Computed values

harmonic transition-state theory on RPBE//rev-vdW-DF2 run on the reaction HCOOH* → CHOH* + O* on Ru(0001) precovered with 1.3 dmbd per nm², 1.59 nm² cell, dmbd: 2,3-dimethylbutadiene (remark: any barrier to entering the layer is left out) finished: log10 γ (reaction probability per gas-phase collision with the surface, no blocking by the layer, 300 °C) = -11.6